Simulation summary

Crystal & Theory & R(Ru-C_LG) in the reactant, LG = leaving group [Å] & Cumulative Wiberg-Mayer bond order of the leaving ligand to the remaining fragment & Atoms-in-molecules (AIM) charge on the leaving ligand in the reactant [e] & D$_e$ to unrelaxed fragments [kJ mol⁻¹] \\
\hline
gas-phase reaction RuCp2 → RuCp + Cp & PBE0-D3(BJ) & 2.170 & 1.74 & -0.31 & 630 \\